Simulation summary

compound; space group; case; functional; remark; result
beta-silicon nitride; -; silicon interstitial, charge +3, Cs symmetry, atom: the defect's Si, with 3 N and 1 Si as neighbours; DFT (r2SCAN); further local modes may be missing; "highest local vibrational mode (LVM) frequency with only this atom allowed to move 488 cm-1; middle principal Einstein frequency of the atom with the rest of the lattice held fixed 419 cm-1; single-atom vibrational frequency in the softest direction with all other atoms frozen 310 cm-1"
quartz (silica); P3₂21, No. 154; missing oxygen atom adjacent to a carbon-on-silicon substitution, charge -2, C1 symmetry, atom: the defect's C, with 2 O and 1 Si as neighbours; DFT (r2SCAN); the structure may be metastable in r2SCAN; "highest local vibrational mode (LVM) frequency with only this atom allowed to move 962 cm-1; middle principal Einstein frequency of the atom with the rest of the lattice held fixed 755 cm-1; single-atom vibrational frequency in the softest direction with all other atoms frozen 303 cm-1"
4H-silicon carbide; P6₃mc, No. 186; silicon-on-carbon antisite adjacent to a scandium-on-silicon substitution, 4H polytype, charge 0, C3v symmetry, atom: the defect's Si, with 3 Si and 1 Sc as neighbours; DFT (r2SCAN); -; "highest local vibrational mode (LVM) frequency with only this atom allowed to move 480 cm-1; middle principal Einstein frequency of the atom with the rest of the lattice held fixed 479 cm-1; single-atom vibrational frequency in the softest direction with all other atoms frozen 394 cm-1"
orthorhombic HfO₂ (hafnium oxide); Pca2₁, No. 29; oxygen interstitial adjacent to hydrogen at an interstitial site, charge +1, at a 3-fold site of O, C1 symmetry, atom: the defect's H, with 1 O and 2 Hf as neighbours; DFT (r2SCAN); the structure may be metastable in r2SCAN; "highest local vibrational mode (LVM) frequency with only this atom allowed to move 3517 cm-1; middle principal Einstein frequency of the atom with the rest of the lattice held fixed 938 cm-1; single-atom vibrational frequency in the softest direction with all other atoms frozen 789 cm-1"
diamond cubic silicon; Fd3̄m, No. 227; magnesium at an interstitial site, charge +2, Td symmetry, atom: the defect's Mg, with 10 Si as neighbours; PBEsol at r²SCAN's lattice; -; largest wavenumber from the one-atom partial Hessian (rest of the 64-site supercell frozen, one k-point) 311 cm-1
monoclinic InGaZnO₄ (IGZO); P2/m, No. 10; hydrogen at an interstitial site adjacent to a missing gallium atom, Ga and Zn ordered in rows, charge -2, Cs symmetry, atom: the defect's H, with 1 O as neighbours; DFT (r2SCAN); -; "highest local vibrational mode (LVM) frequency with only this atom allowed to move 3315 cm-1; middle principal Einstein frequency of the atom with the rest of the lattice held fixed 925 cm-1; single-atom vibrational frequency in the softest direction with all other atoms frozen 773 cm-1"
wurtzite aluminum nitride; -; carbon at an interstitial site, charge +4, C3v symmetry, atom: the defect's C, with 3 N and 3 Al as neighbours; DFT (r2SCAN); -; "highest local vibrational mode (LVM) frequency with only this atom allowed to move 1073 cm-1; middle principal Einstein frequency of the atom with the rest of the lattice held fixed 1071 cm-1; single-atom vibrational frequency in the softest direction with all other atoms frozen 720 cm-1"
zircon-type hafnium silicate; -; hydrogen at an interstitial site adjacent to a missing oxygen atom, charge -1, C1 symmetry, atom: the defect's H, with 2 Hf, 3 O and 1 Si as neighbours; DFT (r2SCAN); -; "highest local vibrational mode (LVM) frequency with only this atom allowed to move 1514 cm-1; middle principal Einstein frequency of the atom with the rest of the lattice held fixed 1118 cm-1; single-atom vibrational frequency in the softest direction with all other atoms frozen 970 cm-1"
alpha-gallium nitride; -; hydrogen at an interstitial site adjacent to an arsenic-on-nitrogen substitution, charge +1, Cs symmetry, atom: the defect's H, with 1 N and 1 Ga as neighbours; DFT (r2SCAN); -; "highest local vibrational mode (LVM) frequency with only this atom allowed to move 3036 cm-1; middle principal Einstein frequency of the atom with the rest of the lattice held fixed 1118 cm-1; single-atom vibrational frequency in the softest direction with all other atoms frozen 778 cm-1"
cubic diamond (carbon); -; substitutional nitrogen impurity adjacent to a substitutional magnesium impurity, charge +1, C3v symmetry, atom: the defect's N, with 3 C and 1 Mg as neighbours; DFT (r2SCAN); -; "highest local vibrational mode (LVM) frequency with only this atom allowed to move 971 cm-1; middle principal Einstein frequency of the atom with the rest of the lattice held fixed 897 cm-1; single-atom vibrational frequency in the softest direction with all other atoms frozen 892 cm-1"
BN; F-43m; O on N's site next to a vacancy of B, charge -2, C3v symmetry, atom: the defect's O, with 3 B as neighbours; PBEsol at r²SCAN's lattice; -; highest local vibrational mode (LVM) frequency with only this atom allowed to move 734 cm-1
alpha-alumina; -; carbon-on-oxygen substitution, charge +3, C1 symmetry, atom: the defect's C, with 2 O and 3 Al as neighbours; DFT (r2SCAN); -; "highest local vibrational mode (LVM) frequency with only this atom allowed to move 874 cm-1; middle principal Einstein frequency of the atom with the rest of the lattice held fixed 744 cm-1; single-atom vibrational frequency in the softest direction with all other atoms frozen 565 cm-1"
monoclinic zirconia; P2₁/c, No. 14; hydrogen at an interstitial site adjacent to a missing oxygen atom, charge 0, at a 3-fold site of O, C1 symmetry, atom: the defect's H, with 3 Zr and 2 O as neighbours; DFT (r2SCAN); the H fills the vacancy; "highest local vibrational mode (LVM) frequency with only this atom allowed to move 1377 cm-1; middle principal Einstein frequency of the atom with the rest of the lattice held fixed 1088 cm-1; single-atom vibrational frequency in the softest direction with all other atoms frozen 598 cm-1"
zincblende gallium arsenide; -; hydrogen at an interstitial site adjacent to a nitrogen-on-arsenic substitution, charge +1, C3v symmetry, atom: the defect's N, with 1 H and 3 Ga as neighbours; DFT (r2SCAN); -; "highest local vibrational mode (LVM) frequency with only this atom allowed to move 919 cm-1; middle principal Einstein frequency of the atom with the rest of the lattice held fixed 465 cm-1; single-atom vibrational frequency in the softest direction with all other atoms frozen 465 cm-1"